First-principles data

[DD-r2SCAN] low quartz (silica), interstitial gold atom (Auᵢ), spin magnetic moments of 0 and 1 μB in charge states +1 and 0, respectively (remark: one charge is never the lowest (negative U); such values missed their lab check): vertical transition energy for radiative electron capture, initial charge state +1 = 1.52 eV, Franck-Condon photoionization energy for electron release from charge 0 = 5.40 eV, vertical photoluminescence energy for hole capture at charge 0 = 5.18 eV, vertical photoionization energy for hole emission from charge state +1 = 9.06 eV
[r²SCAN] monoclinic hafnium oxide, carbon atom occupying an oxygen lattice site (C_O), O site with 3 Hf ligands, mean bond length 2.08 Å, net spin moment 0 μB when the charge is +4 and 1 μB when it is +3, metastable geometry at charge +4 (remark: it has rearranged away from the named sites; the host also self-traps holes; such energies were too low in their lab check): vertical photoluminescence energy for hole capture at charge +3 = 0.33 eV, vertical photoionization energy for hole emission from charge state +4 = 2.84 eV
[HISS] β-silicon nitride, antimony atom occupying a silicon lattice site (Sb_Si), net spin moment: 1 μB for charge 0, 0 μB for charge -1, metastable defect configuration for charge -1 (remark: one charge is never the lowest (negative U); such values missed their lab check): vertical transition energy for radiative electron capture, initial charge state 0 = 1.12 eV, Franck-Condon photoionization energy for electron release from charge -1 = 3.54 eV, vertical photoluminescence energy for hole capture at charge -1 = 3.09 eV, vertical photoionization energy for hole emission from charge state 0 = 5.51 eV
[r²SCAN] InGaZnO₄ (IGZO) (P2/m, #10), sulfur atom occupying an oxygen lattice site (S_O), ordered cation arrangement, at the O site with 2 Ga and 2 Zn nearest neighbours, mean distance 2.03 Å, net magnetization 1 μB in charge state +1 and 0 μB in charge state 0, metastable structure in charge state 0 (remark: one charge is never the lowest (negative U); such energies were too low in their lab check): vertical transition energy for radiative electron capture, initial charge state +1 = 1.02 eV, vertical photoionization energy for hole emission from charge state +1 = 0.77 eV
[HISS] beta-gallium oxide, oxygen vacancy (V_O), O site with 3 Ga ligands, mean bond length 1.91 Å, net spin moment 1 μB when the charge is +1 and 0 μB when it is 0, metastable geometry at charge 0 (remark: one charge is never the lowest (negative U); the host also self-traps holes; such values missed their lab check): vertical photoluminescence energy for hole capture at charge 0 = 2.05 eV, vertical photoionization energy for hole emission from charge state +1 = 4.94 eV
[HSE] diamond cubic Si (Fd-3m), interstitial vanadium (V, which isn't a vacancy), net spin 3 μB at charge +2 and 4 μB at charge +1 (remark: this level is far from its measurements; such energies were too low in their lab check): vertical transition energy for radiative electron capture, initial charge state +2 = 0.69 eV, Franck-Condon photoionization energy for electron release from charge +1 = 0.73 eV, vertical photoluminescence energy for hole capture at charge +1 = 0.41 eV, vertical photoionization energy for hole emission from charge state +2 = 0.45 eV
[HSE] wurtzite gallium nitride (P6₃mc, #186), silicon atom occupying a nitrogen lattice site (Si_N), spin magnetic moments of 2 and 1 μB in charge states +1 and 0, respectively (remark: one charge is never the lowest (negative U); the same atoms are lower as another defect; such energies were too low in their lab check): vertical transition energy for radiative electron capture, initial charge state +1 = 1.46 eV, Franck-Condon photoionization energy for electron release from charge 0 = 2.51 eV, vertical photoluminescence energy for hole capture at charge 0 = 0.70 eV, vertical photoionization energy for hole emission from charge state +1 = 1.76 eV
[HISS] monoclinic zirconia, interstitial fluorine atom (Fᵢ), net spin moment: 1 μB for charge 0, 0 μB for charge -1, metastable defect configuration for charge -1 (remark: the host also self-traps holes; such values missed their lab check): vertical photoluminescence energy for hole capture at charge -1 = 0.55 eV, vertical photoionization energy for hole emission from charge state 0 = 4.21 eV
[r²SCAN] diamond-cubic germanium, niobium at a substitutional site (Nb_Ge), spin magnetic moments of 1 and 2 μB in charge states 0 and -1, respectively (remark: one charge would lose its carrier to a band; such energies were too low in their lab check): vertical transition energy for radiative electron capture, initial charge state 0 = 0.43 eV
[r²SCAN] zinc-blende SiGe (F-43m), Ni on Si's site, an ordered alloy, net spin 2 μB at charge 0 and 1 μB at charge -1 (remark: the same atoms are lower as another defect; the spin is unsure; such energies were too low in their lab check): vertical transition energy for radiative electron capture, initial charge state 0 = 0.36 eV, Franck-Condon photoionization energy for electron release from charge -1 = 0.54 eV, vertical photoluminescence energy for hole capture at charge -1 = 0.23 eV, vertical photoionization energy for hole emission from charge state 0 = 0.41 eV
[r²SCAN] 4H-silicon carbide (P6₃mc, #186), beryllium atom occupying a carbon lattice site (Be_C), at the k site of C, total magnetic moment 1 μ_B for q = +3 and 0 μ_B for q = +2 (remark: it has rearranged away from the named sites; a lower electronic state was found; such energies were too low in their lab check): vertical transition energy for radiative electron capture, initial charge state +3 = 1.50 eV, vertical photoionization energy for hole emission from charge state +3 = 1.11 eV
[HISS] sapphire (alumina), phosphorus atom occupying an oxygen lattice site (P_O), net spin moment: 0 μB for charge +3, 1 μB for charge +2, metastable defect configuration for charge +2 (remark: it has rearranged away from the named sites; one charge is never the lowest (negative U); such values missed their lab check): vertical transition energy for radiative electron capture, initial charge state +3 = 2.02 eV, Franck-Condon photoionization energy for electron release from charge +2 = 5.66 eV, vertical photoluminescence energy for hole capture at charge +2 = 3.79 eV, vertical photoionization energy for hole emission from charge state +3 = 7.43 eV
[HSE] HfZrO4 (Pc), Pt on Hf's site, net spin 1 μB at charge +1 and 0 μB at charge 0 (remark: the host also self-traps holes; such energies were too low in their lab check): vertical photoluminescence energy for hole capture at charge 0 = 0.11 eV, vertical photoionization energy for hole emission from charge state +1 = 2.06 eV
[r²SCAN] hexagonal lanthanum oxide (P-3m1, #164), oxygen vacancy (V_O), O site with 6 La ligands, mean bond length 2.73 Å, net spin moment 0 μB when the charge is +2 and 1 μB when it is +1, metastable geometry at charge +2 (remark: the host also self-traps holes; such energies were too low in their lab check): vertical photoluminescence energy for hole capture at charge +1 = 1.58 eV, vertical photoionization energy for hole emission from charge state +2 = 3.32 eV
[HISS] wurtzite aluminum nitride (P6₃mc, #186), carbon atom occupying a nitrogen lattice site (C_N), spin magnetic moments of 2 and 1 μB in charge states +1 and 0, respectively (remark: such values missed their lab check): vertical transition energy for radiative electron capture, initial charge state +1 = 4.51 eV, Franck-Condon photoionization energy for electron release from charge 0 = 6.34 eV, vertical photoluminescence energy for hole capture at charge 0 = 0.27 eV, vertical photoionization energy for hole emission from charge state +1 = 2.11 eV